First-principles data

gas-phase electron-impact dissociative ionization GaHF2 + e⁻ → F⁺ + GaHF + 2e⁻ by B2GP-PLYP-D3(BJ)//ωB97X-D3(BJ) (remark: not checked against measurements) => thermodynamic threshold energy at 0 K 22.83 eV